DFT results

Ba2ZrTiO6 [P4mm], -2.4% biaxial strain in the (001) plane | rigid-ion Morse (force field) (remark: doubtful) | energy relative to the unstrained cell 18.06 meV/atom | mean in-plane stress, positive in tension -9.162 GPa